## Ba3ZnCdSb4 (Cm)
r2SCAN+D4+SOC results
enthalpy of mixing ΔH_mix from the C2/m end members Ba3Zn2Sb4 and Ba3Cd2Sb4: 6.160 meV atom⁻¹